Simulation summary

DFT (PBEsol) gives Al-for-Mo substitution at the CSL interface of tetragonal MoSi2(110) and WC-type TaN(0001) (Ta-terminated) (1 solute per 0.71 nm², 4:9 surface unit cell match, twist angle 0.1°, TaN strain 2.8% and 2.5%) (remark: the same calculation in r2SCAN missed its lab check; an idealized interface, with no sites tried inside the TaN; the conductor would break within itself first) a solute-induced change in the work of separation per solute atom in the Rice-Wang model, solute on the MoSi2 side after fracture (negative = embrittling) of -1.07 eV.
DFT (r2SCAN) predicts that carbon substituted for silicon at the coincidence interface joining the silicon-terminated (111) faces of NiSi2 and 3C-SiC (1 solute per 1.13 nm², 9:13 surface unit cell match, twist angle 13.9°, SiC strain 2.9% and 2.9%) (remark: this method missed its lab check; an idealized interface, with no sites tried inside the SiC; the conductor would break within itself first; includes a transfer of charge that parted faces wouldn't have) has a solute-induced change in the work of separation per solute atom in the Rice-Wang model, solute on the SiC side after fracture (negative = embrittling) of -0.21 eV and a segregation-induced change in W_sep per unit area (solute staying on the SiC fracture surface) of -0.03 J/m².
rev-vdW-DF2 gives Ti at the coincidence interface of Cu(111) with two sheets of 2H-MoS2 (one solute atom per 1.04 nm², matched at 19:12 surface cells, rotated by 6.6°, MoS2 strained by -0.2% and -0.2%) (remark: the same calculation in r2SCAN missed its lab check; an idealized interface, with no sites tried inside the MoS2) a free-surface minus interface segregation energy per solute atom (Rice-Wang, negative = embrittling), with the solute on the Cu fracture surface of 0.40 eV.
RPBE+D4 predicts that the Ti_Cu substitutional defect at the coincidence interface of θ-CuAl2(001) terminated by Al and two graphene layers (1 solute per 1.08 nm², 3:20 surface-cell coincidence, twist 15°, graphene strain 3.5% and -0.4%) (remark: the same calculation in r2SCAN missed its lab check; an idealized interface, with no sites tried inside the graphene; may depend strongly on the coverage; its dispersion energy is unsure; its electronic state is unsure) has a solute-induced change in the work of separation per solute atom in the Rice-Wang model, solute on the CuAl2 side after fracture (negative = embrittling) of -0.05 eV.
RPBE gives Au at the Σ5 (310)[001] symmetric tilt grain boundary in bcc Mo (one solute atom per 0.78 nm²) (remark: only its sign in r2SCAN was checked against measurements) a Rice-Wang change in work of separation per solute atom, solute at its most stable site on either fracture surface (negative if embrittling) of -1.60 eV.
DFT (r2SCAN) predicts that Cu substituting for Si at the coincidence interface of Si-terminated CoSi2(111) with Ru(0001) (one solute atom per 0.86 nm², matched at 7:13 surface cells, rotated by 5.2°, Ru strained by 2% and 2%) (remark: this method missed its lab check; an idealized interface, with no sites tried inside the Ru; the conductor would break within itself first) has a free-surface minus interface segregation energy per solute atom (Rice-Wang, negative = embrittling), with the solute on the Ru fracture surface of 1.47 eV and a change in the Griffith work of interfacial separation due to the solute (solute on the Ru fracture surface) of 0.28 J/m².
DFT (PBEsol) predicts that Cu_W substitutional defect at the coincidence-site interface of tetragonal-phase WSi2(110) and N-terminated TiN(111) (1 solute per 0.71 nm², 4:9 surface unit cell match, twist angle 0.2°, TiN strain 1.2% and 0.4%) (remark: the same calculation in r2SCAN missed its lab check; an idealized interface, with no sites tried inside the TiN; the fracture surfaces are metastable) has a solute-induced change in the work of separation per solute atom in the Rice-Wang model, solute on the WSi2 side after fracture (negative = embrittling) of -1.88 eV.
DFT (r2SCAN) gives Ru substituting for Si at the (101) twin boundary in MnP-type NiSi (one solute atom per 1.01 nm²) (remark: not checked against measurements; may depend strongly on the coverage; the fracture surfaces are metastable) a Rice-Wang change in work of separation per solute atom, solute at its most stable site on either fracture surface (negative if embrittling) of -0.86 eV, a work of separation with solute minus that without, per area (solute at the most stable site of either fracture surface) of -0.14 J/m² and a ΔE_seg,surf vs substitutional site in bulk NiSi, most stable site on either fracture surface, negative if bound of -2.19 eV.
DFT (r2SCAN) predicts that In at the Ir/TiN coincidence phase boundary with (111) planes facing each other and Ti-terminated TiN (1 solute per 1.02 nm², 16:13 surface unit cell match, twist angle 13.9°, TiN strain 0.8% and 0.8%) (remark: this method missed its lab check; an idealized interface, with no sites tried inside the TiN; the conductor would break within itself first) has a solute-induced change in the work of separation per solute atom in the Rice-Wang model, solute on the TiN side after fracture (negative = embrittling) of -0.61 eV and a segregation-induced change in W_sep per unit area (solute staying on the TiN fracture surface) of -0.10 J/m².
DFT (r2SCAN) gives Zr at the Al Σ11 (113) symmetric tilt GB with [1-10] tilt axis (fcc) (one solute per 0.93 nm² of boundary area) (remark: only its sign was checked against measurements; may depend on the cell's size) a Rice-Wang change in work of separation per solute atom, solute at its most stable site on either fracture surface (negative if embrittling) of 0.33 eV and a work of separation with solute minus that without, per area (solute at the most stable site of either fracture surface) of 0.06 J/m².
RPBE predicts that P at the Σ11 (332)[1-10] symmetric tilt grain boundary in fcc Cu (one solute atom per 1.20 nm²) (remark: only its sign in r2SCAN was checked against measurements) has a Rice-Wang change in work of separation per solute atom, solute at its most stable site on either fracture surface (negative if embrittling) of -0.64 eV.
RPBE predicts that H segregant at the N-terminated Ir(111)/WC-type TaN(0001) coincidence interface (1 solute per 1.02 nm², 16:13 surface unit cell match, twist angle 13.9°, TaN strain 2.7% and 2.7%) (remark: the same calculation in r2SCAN missed its lab check; an idealized interface, with no sites tried inside the TaN; the fracture surfaces are metastable) has a free-surface minus interface segregation energy per solute atom (Rice-Wang, negative = embrittling), with the solute on the Ir fracture surface of 0.15 eV.
RPBE predicts that Mn at the coincidence interface of Ir(111) with Ti(0001) (one solute atom per 1.02 nm², matched at 16:13 surface cells, rotated by 13.9°, Ti strained by 2.7% and 2.7%) (remark: the same calculation in r2SCAN missed its lab check; an idealized interface, with no sites tried inside the Ti; the interface's composition is only metastable; a lower structure may exist; the conductor would break within itself first) has a free-surface minus interface segregation energy per solute atom (Rice-Wang, negative = embrittling), with the solute on the Ti fracture surface of 1.23 eV.
RPBE gives Cu dopant at the coincident-lattice interphase boundary between Ir(111) and body-centred cubic Ta(110) (0.77 nm² of interface per solute atom, supercell with 6:5 surface cells, rotation angle 19.5°, in-plane strains in Ta of 0.8% and -1.3%) (remark: the same calculation in r2SCAN missed its lab check; an idealized interface, with no sites tried inside the Ta; the conductor would break within itself first) a free-surface minus interface segregation energy per solute atom (Rice-Wang, negative = embrittling), with the solute on the Ta fracture surface of -0.48 eV.
RPBE predicts that the Σ5 (310)[001] symmetric tilt CSL boundary in L1₂ Al3Sc with Al substituted by Ta (one solute per 1.06 nm² of boundary area) (remark: not checked against measurements) has a Rice-Wang change in work of separation per solute atom, solute at its most stable site on either fracture surface (negative if embrittling) of 0.87 eV.
RPBE predicts that Ga at the Cu/TiN coincidence phase boundary with (111) planes facing each other and Ti-terminated TiN (1 solute per 0.66 nm², 4:3 surface unit cell match, twist angle 30°, TiN strain -2.4% and -2.4%) (remark: the same calculation in r2SCAN missed its lab check; an idealized interface, with no sites tried inside the TiN; the conductor would break within itself first) has a free-surface minus interface segregation energy per solute atom (Rice-Wang, negative = embrittling), with the solute on the Cu fracture surface of -0.08 eV.
DFT (r2SCAN) gives the Ge_Al substitution at the CSL Σ5 (310)[001] symmetric tilt boundary in θ CuAl2 (one solute per 0.91 nm² of boundary area) (remark: not checked against measurements) a Rice-Wang embrittlement energy per solute atom, signed negative for embrittlers and positive for cohesion enhancers, solute not redistributed after cleavage of -0.32 eV, a change in work of separation per area, solute retained at the site exposed by cleavage of -0.06 J/m² and a ΔE_seg,surf vs substitutional site in bulk CuAl2, as-cleaved solute position, negative if bound of -0.49 eV.
DFT (PBEsol) gives Mn replacing Si at the NiSi2(111)/TiN(111) coincidence interface (Si-terminated NiSi2, Ti-terminated TiN) (1 solute per 0.88 nm², 7:12 surface unit cell match, twist angle 10.9°, TiN strain -2.8% and -2.8%) (remark: the same calculation in r2SCAN missed its lab check; an idealized interface, with no sites tried inside the TiN; the conductor would break within itself first) a solute-induced change in the work of separation per solute atom in the Rice-Wang model, solute on the NiSi2 side after fracture (negative = embrittling) of 0.52 eV.
DFT (PBEsol) gives Mg substituting on the Si site at the (211) twin interface in C11b-type WSi2 (one solute per 0.85 nm² of boundary area) (remark: not checked against measurements) a Rice-Wang change in work of separation per solute atom, solute at its most stable site on either fracture surface (negative if embrittling) of 0.50 eV.
DFT (r2SCAN) predicts that the Mn_Mo substitutional defect at the (103) symmetric [010]-tilt grain boundary in C11b MoSi2 (one solute per 0.99 nm² of boundary area) (remark: not checked against measurements) has a Rice-Wang change in work of separation per solute atom, solute at its most stable site on either fracture surface (negative if embrittling) of -1.11 eV, a work of separation with solute minus that without, per area (solute at the most stable site of either fracture surface) of -0.18 J/m² and a ΔE_seg,surf vs substitutional site in bulk MoSi2, most stable site on either fracture surface, negative if bound of -1.37 eV.
DFT (r2SCAN) predicts that Sn at the coincidence interface of Ru(0001) with Ta-terminated WC-type TaN(0001) (one solute atom per 1.01 nm², matched at 16:13 surface cells, rotated by 13.9°, TaN strained by 2.2% and 2.2%) (remark: this method missed its lab check; an idealized interface, with no sites tried inside the TaN; the host has moments that may be an artifact; the conductor would break within itself first) has a solute-induced change in the work of separation per solute atom in the Rice-Wang model, solute on the TaN side after fracture (negative = embrittling) of -1.59 eV and a segregation-induced change in W_sep per unit area (solute staying on the TaN fracture surface) of -0.25 J/m².
RPBE predicts that Rh at the coincidence-site interface formed by joining Cu(111) to Ru(0001) (0.72 nm² of interface per solute atom, supercell with 13:12 surface cells, rotation angle 16.1°, in-plane strains in Ru of -2.7% and -2.7%) (remark: the same calculation in r2SCAN missed its lab check; an idealized interface, with no sites tried inside the Ru; the conductor would break within itself first) has a free-surface minus interface segregation energy per solute atom (Rice-Wang, negative = embrittling), with the solute on the Cu fracture surface of 0.22 eV.
RPBE gives interstitial F at the metastable form of the coincidence interface of Al-terminated θ-CuAl2(001) with Ta-terminated WC-type TaN(0001) (one solute atom per 1.08 nm², matched at 3:15 surface cells, rotated by 15°, TaN strained by 0.1% and -3.7%) (remark: the same calculation in r2SCAN missed its lab check; an idealized interface, with no sites tried inside the TaN; the clean interface may be only metastable; the fracture surfaces are metastable; the conductor would break within itself first) a solute-induced change in the work of separation per solute atom in the Rice-Wang model, solute on the CuAl2 side after fracture (negative = embrittling) of -1.14 eV.
DFT (PBEsol) gives Al substituting for Ti at the Σ5 (310)[001] symmetric tilt grain boundary in rock-salt TiN (one solute atom per 0.57 nm²) (remark: not checked against measurements) a Rice-Wang change in work of separation per solute atom, solute at its most stable site on either fracture surface (negative if embrittling) of 0.03 eV.